Computed values

r²SCAN+D3(BJ) run on SbP5 (Cm) finished: electronic DOS in a window of about ±0.2 eV centered on the Fermi energy = 0.048 states/eV per atom
HSEsol run on AgLa4Mg3 (P4/mmm) finished: electronic DOS in a window of about ±0.2 eV centered on the Fermi energy = 0.723 states/eV per atom
SOGGA11 run on Sc2GeSe (Cmcm) finished: electronic DOS in a window of about ±0.2 eV centered on the Fermi energy = 0.516 states/eV per atom
HSE06+D3 run on C12H4F4Cl2Se2 (P-1) finished: atomic volume = 14.0 Å3/atom
r2SCAN run on CrAs (I41md) finished: power reflection coefficient at 589 nm = 43.16 %, real part of the complex refractive index at 589 nm = 3.364, real part of the complex refractive index at 193 nm = 1.120, extinction coefficient k at 193 nm = 2.149
PBEsol run on CdZn2Se3 (P3m1) finished: modulus of rigidity (Hill average) = 22.43 GPa, Hill-averaged Young's modulus = 59.74 GPa, elastic tensor component C11 = 92.32 GPa, elastic tensor component C12 = 41.96 GPa, elastic tensor component C13 = 39.04 GPa
PBEsol run on Ag3Cu2Pd2 (Cm) finished: calculated E_gap = 0.00 eV
r2SCAN run on LuCaSeS (P4mm) finished: elastic tensor component C33 = 189.0 GPa, elastic tensor component C44 = 36.95 GPa, Poisson's ratio (Hill) = 0.234, polycrystalline P-wave velocity = 4.852 km s⁻¹, transverse elastic wave velocity in the polycrystal = 2.858 km s⁻¹, Debye temperature from elastic constants = 335.6 K